Computed values

* monoclinic Ga$_{2}$Al$_{3}$Sb$_{2}$As$_{3}$ [Cm, no. 8], (001) biaxial strain, ε$_{∥}$ = +1%, ε$_{⊥}$ = 0: HSE06 (remark: without LO-TO splitting) highest-frequency Γ mode without LO–TO splitting 349 1/cm
* vacancy-ordered double perovskite HfCs$_{2}$Br$_{6}$ [Fm$\bar{3}$m, no. 225]: PBEsol+D3(BJ)-ATM (remark: without LO-TO splitting) highest-frequency Γ mode without LO–TO splitting 205 1/cm
* rhombohedral In$_{2}$LaKI$_{6}$ [R3, no. 146]: r2SCAN (remark: without LO-TO splitting) highest-frequency Γ mode without LO–TO splitting 127 1/cm
* monoclinic Ga$_{2}$AlAu$_{3}$O$_{6}$ [C2/m, no. 12]: PBEsol (remark: without LO-TO splitting) highest-frequency Γ mode without LO–TO splitting 673 1/cm